DFT results

Q: What does PBE0+D3(BJ)-ATM give for GaInO4Zn (No. 160)?
A: The calculated smallest direct gap is 3.846 eV.
When GaInO4Zn (R-3m) is measured, the band gap is 3.5 eV (single crystal).